Simulation summary

Q: What does MACE-MPA-0 (machine-learned potential) give for Ba2YZrO6 (space group C2/m) (-2.4% biaxial strain in the (001) plane) (remark: without LO-TO splitting)?
A: The highest optical phonon frequency at Γ is 683 1/cm.